(111) cleavage through a layer of substitutional Rh on Al sites in cubic Al (Fm-3m, #225) (3.63 Rh atoms/nm² (1 per 4 primitive surface cells), charge-neutral supercell, cleaved between atomic layers 2.30 Å apart) was studied in RPBE on rescaled r2SCAN geometries (remark: not checked against measurements), where its rigid ΔW_sep per Rh atom (doped minus pure crystal) equals 0.36 eV, its σ_max of the rigid traction–separation curve (estimated at the r²SCAN peak position) equals 12.7 GPa and its relative change in peak traction compared with the pure crystal, estimated at the r2SCAN peak opening equals 17.3 %.
Within r2SCAN, cleavage through a sheet of Rh on Cu sites in the (111) plane of Cu (Fm-3m) (4.52 Rh per nm² or 1 per 4 primitive cells of the plane, neutral cell, cut between atomic planes 2.06 Å apart) (remark: not checked against measurements) is found to have a rigid ΔW_sep per Rh atom (doped minus pure crystal) of 0.17 eV, a maximum traction under rigid separation of 23.9 GPa and a change in peak cohesive stress (σ_max − σ_max,pure)/σ_max,pure of 7.3 %.